Simulation summary

rSCAN run on trigonal Al3Pt2 [P-3m1, No. 164] finished: calculated band gap = 0.0 eV
DFT (PBE) run on orthorhombic ordered W0.5Mo0.5 [Cmmm, No. 65], biaxially strained by +2% in the (100) plane, cell otherwise fixed finished: D(E_F) = 0.530 states/eV per atom, average v_F = 7.501 10⁵ m/s, energy difference ΔE with respect to the unstrained lattice = 25.92 meV per atom, direction-averaged in-plane stress σ_ip (positive for tension) = 12.36 GPa
DFT (PBEsol) run on rhombohedral Ag5Ge2 [R-3m, No. 166], -0.5% isotropic strain within the (10-10) plane finished: unit-cell parameter a = 4.481 Å, cell parameter along the c axis = 21.59 Å, ρ_calc = 9.138 g/cm³, average nearest-neighbor distance = 2.652 Å, minimum first-shell distance around Ag = 2.611 Å, maximum distance from Ag to its first-shell neighbors = 3.481 Å
Stillinger-Weber (force field) run on trigonal ordered Cd0.5Zn0.5Se0.5Te0.25S0.25 [P3m1, No. 156] (remark: without LO-TO splitting) finished: top zone-centre optical mode = 416 1/cm
DFT (PBEsol) run on trigonal ZnMgPI [P3m1, No. 156] (remark: without LO-TO splitting) finished: top zone-centre optical mode = 392 1/cm
r2SCAN meta-GGA run on cubic SnSe2O6 [Pa-3, No. 205], uniaxially strained by +0.75% along [001] finished: calculated E_g (direct) = 3.786 eV
PET-MAD-S 1.6 (machine-learned potential) run on YAlN2 [P4/mmm] finished: average volume per atom = 12 Å^3/atom
SCAN run on RuRhAl2 [Pm] (remark: doubtful: it includes the strain energy of another functional's geometry) finished: E_f = -1.1 eV/atom